Computed values

Be + Lu system (two neutral atoms in free space), lowest unrestricted SCF solution located / scalar-relativistic PBE0 (remark: unlike r2SCAN's) / net number of unpaired electrons at 0.3 Å 1 / net number of unpaired electrons at 0.35 Å 1
N + Cs system (two neutral atoms in free space), lowest unrestricted SCF solution located / scalar-relativistic r2SCAN / net number of unpaired electrons at 0.5 Å 0.00 / net number of unpaired electrons at 0.7 Å 0.00 / net number of unpaired electrons at 0.8 Å 0.00 / net number of unpaired electrons at 0.9 Å 0.00 / net number of unpaired electrons at 1 Å 0.00 / net number of unpaired electrons at 1.1 Å 0.00
an isolated pair of neutral Li and Sc atoms, lowest electronic state found, spin-unrestricted / scalar-relativistic ωB97M-V (remark: unlike r2SCAN's) / net number of unpaired electrons at 0.15 Å 2
Mg + Kr system (two neutral atoms in free space), lowest unrestricted SCF solution located / scalar-relativistic r2SCAN / net number of unpaired electrons at 3 Å 0.00 / net number of unpaired electrons at 3.25 Å 0.00 / net number of unpaired electrons at 3.5 Å 0.00 / net number of unpaired electrons at 3.75 Å 0.00
Be + Co system (two neutral atoms in free space), lowest unrestricted SCF solution located / scalar-relativistic r2SCAN / net number of unpaired electrons at 0.8 Å 1 / net number of unpaired electrons at 0.9 Å 1 / net number of unpaired electrons at 1 Å 1 / net number of unpaired electrons at 1.1 Å 1 / net number of unpaired electrons at 1.2 Å 1 / net number of unpaired electrons at 1.3 Å 1
V + Re system (two neutral atoms in free space), lowest unrestricted SCF solution located / scalar-relativistic r2SCAN (remark: spin-contaminated, so the true ground state's may differ) / net number of unpaired electrons at 1.8 Å 0.00
Cu + I system (two neutral atoms in free space), lowest unrestricted SCF solution located / scalar-relativistic CCSD(T) (remark: unlike r2SCAN's) / net number of unpaired electrons at 0.6 Å 0.00
P + Co system (two neutral atoms in free space), lowest unrestricted SCF solution located / scalar-relativistic CCSD(T) (remark: unlike r2SCAN's) / net number of unpaired electrons at 1.2 Å 0.00 / net number of unpaired electrons at 1.6 Å 0.00
Ar + Ba system (two neutral atoms in free space), lowest unrestricted SCF solution located / scalar-relativistic PBE0 (remark: unlike r2SCAN's) / net number of unpaired electrons at 1 Å 0.00 / net number of unpaired electrons at 1.2 Å 2 / net number of unpaired electrons at 1.3 Å 2 / net number of unpaired electrons at 1.5 Å 0.00
Cl + Nb system (two neutral atoms in free space), lowest unrestricted SCF solution located / scalar-relativistic r2SCAN / net number of unpaired electrons at 1.2 Å 4 / net number of unpaired electrons at 1.8 Å 4 / net number of unpaired electrons at 2 Å 4
Sn + Hf system (two neutral atoms in free space), lowest unrestricted SCF solution located / scalar-relativistic Hartree-Fock (remark: unlike r2SCAN's) / net number of unpaired electrons at 0.4 Å 2 / net number of unpaired electrons at 0.45 Å 2 / net number of unpaired electrons at 1.1 Å 4 / net number of unpaired electrons at 1.2 Å 4 / net number of unpaired electrons at 1.3 Å 4 / net number of unpaired electrons at 1.6 Å 2
Kr + Lu system (two neutral atoms in free space), lowest unrestricted SCF solution located / scalar-relativistic r2SCAN / net number of unpaired electrons at 0.35 Å 1 / net number of unpaired electrons at 0.4 Å 1 / net number of unpaired electrons at 0.45 Å 1 / net number of unpaired electrons at 0.5 Å 1 / net number of unpaired electrons at 0.6 Å 1 / net number of unpaired electrons at 0.7 Å 1